Simulation summary

baddeleyite-type hafnia, carbon–fluorine defect pair (C_O–F_O), charge -1, on the O site with 4 Hf at 2.14 to 2.25 Å and the O site with 3 Hf at 2.04 to 2.14 Å, atom: F with 3 Hf at 2.08 to 2.34 Å, 3 O at 2.54 to 2.68 Å and 1 C at 2.60 Å, part of the defect; r2SCAN ΔSCF (remark: such values missed their lab check, which had only other elements); F 1s core-level binding energy shift relative to substitutional F on the O site in charge state +1 -0.96 eV; initial-state F 1s binding-energy shift with respect to the F_O defect with charge +1 -0.85 eV; final-state contribution to the F 1s core-level shift relative to F on the O site in charge state +1 -0.11 eV
bare (0001)-oriented cobalt surface, C atom (in C6H5S; bonded to H and 2 C) of reacted PhSH (split into C6H5S (on Co) and H (on Co)), surface coverage 1.19 nm⁻²; RPBE ΔSCF on r2SCAN+rVV10 geometries (remark: not checked against measurements; other products may be lower); core-level C 1s binding-energy shift (relative to C bonded to H and 2 C in gaseous PhSH, 1.39 and 1.39 Å from its heavy neighbours, after adding the adsorbate-free surface's work function) -0.60 eV
Bi-doped 3C-SiC (F-43m, 7.6×10²⁰ cm⁻³, 1.56% of Si sites substituted), periodically doped with neutral impurities, r2SCAN cell parameters from before doping, excluding SOC; LAK on r2SCAN geometries (remark: the same calculation in HSE06 missed its lab check); optical mass m_opt of the unperturbed host bands filled to the same electron concentration 0.352 m₀; unscreened free-carrier plasma energy from rigid filling of the undoped host's conduction bands to the same electron concentration 1.72 eV
amorphous In-Ga-Zn oxide (In:Ga:Zn = 1:3:2), O atom (bonded to 2 Ga and 1 Zn; 3.20 Å from the defect) at interstitial H (charge -1; as H on metal; nearest metals Zn at 1.6 Å, Ga at 1.8 Å, Zn at 2.8 Å, Zn at 2.9 Å and Ga at 2.9 Å); r²SCAN (remark: such values missed their lab check; a learned potential made the glass; usually not the lowest form at this charge); C_Q (e²qQ/h) of ¹⁷O 5.40 MHz; asymmetry parameter η of the electric field gradient tensor 0.52
the gas-phase dissociative ionization e⁻ + Co(CO)(NO)(OH2) → Co(CO)(NO) + H2O⁺ + 2 e⁻; PBE0-D3(BJ)//ωB97X-D3(BJ) (remark: not checked against measurements); thermodynamic threshold (T = 0 K) 13.14 eV
ruthenium aluminide (RuAl) (Pm-3m), freestanding 0.78 nm thick membrane with (111) surface orientation, made, 9 atomic planes, Al termination on each side, ordered H adsorption on the top surface at 6.5 atoms nm⁻²; PBEsol on rescaled r2SCAN geometries (remark: this method missed its lab check on elements' work functions); (Φ_top + Φ_bottom)/2 4.67 eV
P at the (10-12)[1-210] symmetric tilt grain boundary of hcp Ru, energetically preferred interstitial position, 0.69 nm² of boundary area per solute atom; r²SCAN (remark: this method missed its lab check); solute segregation energy, referenced to a substitutional site in bulk Ru (negative values favour segregation) 0.03 eV
the reaction Ir(CH2CHCHCH2)(Cp)* → Ir(cyclo[CCHCHCHCH])(CH2CHCHCH2)* + H* on Ir(211); r2SCAN+rVV10//rev-vdW-DF2 (remark: the same calculation in rev-vdW-DF2 missed its lab check; the barrier may be far too high, as the path may not begin at the reactant's lowest pose; DFT didn't follow the whole path); intrinsic activation energy of the surface step, from the adsorbed reactant 1.03 eV; transition-state energy referenced to the vapour-phase reactant -4.08 eV
vanadium trialuminide (Al3V) (I4/mmm), TiAl3-type (D0_22), 0.2 at.% V-rich; RPBE + dilute-defect thermodynamics (remark: the same calculation in r2SCAN missed its lab check on diffusion in compounds; a lower path may exist; uses lower magnetic states in which it wasn't relaxed); effective activation energy for divacancy-mediated diffusion along the c axis at 300 °C (formation + migration) 5.79 eV
(100) slab in vacuum with 6 cation layers cleaved from bulk θ-Al2O3 (space group C2/m), orientation referred to a 11.8 Å × 2.9 Å × 5.6 Å cell, 2×1 periodic cell, after adsorption of 2 NH3 per 33 Å² on each face; r2SCAN on r2SCAN+rVV10 geometries (remark: not checked against measurements; some molecules are loosely bound and turn easily; sensitive to the arrangement of H); magnitude of the vacuum-level offset between the two faces 0.00 eV
wurtzite Al0.75Sc0.25N with Hf on 6.25% of the cation sites and compensating vacancies on 2.08% of the cation sites, stress-free, one quasi-random Al32Sc12Hf3N48 cell; HSE06 on r2SCAN+rVV10 geometries (remark: this method missed its lab check); calculated band gap E_g (counting any defect levels) 3.7 eV
gas-phase electron-impact dissociative ionization e + ZnClBr → ZnBr⁺ + Cl + 2e; ωB97M-V//ωB97X-D3(BJ) (remark: not checked against measurements); thermodynamic threshold (T = 0 K) 13.02 eV
reaction Co(tmeda)Cl2(g) + 8 SiH2Cl2(g) → CoSi2(s) + tmeda(g) + 6 SiHCl3(g) + 5 H2(g), tmeda: tetramethylethylenediamine; ωB97M-V with measured sublimation enthalpies and rev-vdW-DF2's formation energy of the solid (remark: this method missed its lab check); ΔH_298K for the reaction -2.24 eV
polar orthorhombic (Pca21) Hf0.25Zr0.75O2 with Gd on 12.5% of the cation sites and compensating vacancies on 3.12% of the O sites, stress-free, one quasi-random Zr21Hf7Gd4O62 cell, single domain, axis 1 the long one and 3 along the polarization as counted from fluorite; HSE (remark: not checked against measurements; the polar phase is strongly distorted; a more distorted form of the stress-free polar phase is lower; linear only in small strains); C11 285 GPa; C22 384 GPa; C33 381 GPa; C23 123 GPa; C13 80 GPa; C12 97 GPa
(001)-(2×1) surface of Si0.75Ge0.25 strained to silicon (−1.0%), hydrogen-terminated away from the reaction site, reaction SiH2Cl2(g) → SiH2Cl* + Cl* (dissociative adsorption) at the two atoms of one dimer (bare Ge and bare Ge), A = 2.36 nm² per surface cell; transition-state theory on HSE06-D3(BJ)//r2SCAN+rVV10 (remark: r2SCAN+rVV10 missed its lab check on barriers; one random arrangement of the alloy); lg(r/s⁻¹) per free surface site, gas → TS, 1 Torr, 400 °C 2.2; lg(r/s⁻¹) per free surface site, gas → TS, 1 Torr, 600 °C 2.1; lg(r/s⁻¹) per free surface site, gas → TS, 1 Torr, 800 °C 2.0; lg(r/s⁻¹) per free surface site, gas → TS, 1 Torr, 1000 °C 2.0; log k (base 10, s⁻¹) referenced to the adsorbed state, T = 400 °C 9.4; log k (base 10, s⁻¹) referenced to the adsorbed state, T = 600 °C 10.0
gas-phase reaction SiI3OCH(CH2N(CH3)2)(CH3) → SiI3OCH(CH2NCH3)(CH3) + CH3; PBE0-D3(BJ) (remark: not checked against measurements; a species has a lower, rearranged form); molar enthalpy of reaction at 298 K 287.2 kJ/mol; reaction entropy at 298 K and 1 bar 169 J/(mol K)
IGZO (InGaZnO4) (P2/m), indium vacancy (V_In), ordered cation arrangement, at the In site with 6 O nearest neighbours, mean distance 2.19 Å, net magnetization 1 μB in charge state -2 and 0 μB in charge state -3; r²SCAN (remark: this method missed its lab check); transition level ε(2-/3-) measured from the VBM 0.71 eV; transition level ε(2-/3-) measured down from the CBM 1.09 eV
B4 zinc oxide, interstitial hydrogen atom (H_i), most stable configuration of each charge state; HSE (remark: not checked against measurements); lowest principal elastic dipole moment at charge +1 and E_F = E_v (positive sign: defect expands the lattice) 8.2 eV; P_2 (principal elastic dipole components ordered P_1 ≤ P_2 ≤ P_3, positive = expansive), q = +1, E_F = E_VBM 8.5 eV; elastic dipole tensor, max. principal value (q = +1, E_F at VBM, > 0 for expansion) 8.5 eV
w-CoO(0001) with a bridging OH density of 5.7 × 10¹⁴ cm⁻² (Co native oxide model), reaction OH* + BuSH → SBu* + H2O (BuSH = butanethiol), at a gas pressure of 10 Pa, in a 1.40 nm² simulation cell; transition-state theory on HSE06-D3(BJ)//r2SCAN+rVV10 (remark: r2SCAN+rVV10 missed its lab check on sticking probabilities; includes a rearrangement of the surface); log10 of the net rate per site in s⁻¹ at 150 °C, ignoring competing reactions 4.4; log10 of the net rate per site in s⁻¹ at 250 °C, ignoring competing reactions 4.4; log10 of the net rate per site in s⁻¹ at 350 °C, ignoring competing reactions 4.3; log10 of the net rate per site in s⁻¹ at 450 °C, ignoring competing reactions 4.3
hydroxylated (010) face of beta-Ga2O3, originally bearing 5.8 terminal and 5.8 bridging OH per square nanometer, of which 11.6 per square nanometer are replaced by fluorine, reaction OH(surface) + HF(g) → F(surface) + H2O(g), surface area of 1.37 nm² per cell; rev-vdW-DF2//r2SCAN+rVV10 (remark: not checked against measurements; a rebuilt layer, which a real surface needn't reach); mean reaction energy between zero coverage and this coverage -0.07 eV; coverage-averaged reaction energy, 8.7 nm⁻² → this coverage 0.28 eV
hexagonal rhodium monoboride; GGA-PBEsol; unit-cell parameter a 3.356 Å; length of lattice vector c 4.085 Å [expt.: a = 3.309, c = 4.224 Å (hexagonal)]
the gas-phase reaction AlMeCl2(PMe3) → AlMeCl2 + PMe3; PBE0-D3(BJ) (remark: this method missed its lab check); enthalpy of bond dissociation at 298 K 136.8 kJ/mol; reaction entropy at 298 K and 1 bar 158 J/(mol K)
hydrolytic B-O cleavage of B(OH)F-OSi(OH)3 (a cluster representing borosilicate glass) by aqueous acid (H3O⁺), 1 M etchant, 3 more waters treated explicitly, associative channel, distinct from the lowest-lying path found; LC-ωPBE-D3(BJ)/SMD//B3LYP-D4 (remark: this method missed its lab check; probably too high, as the hydronium must stay beside the bond); maximum Gibbs energy rise from the reactants or any minimum to a later transition state at 25 °C 65.1 kJ/mol
O2 interstitial in amorphous In-Zn oxide with a cation ratio of In:Zn = 2:1, averaged over void-adjacent sites; r²SCAN (remark: a learned potential made the glass; not checked against measurements, and a related check on crystals missed); effective electron–electron correlation energy U 0.26 eV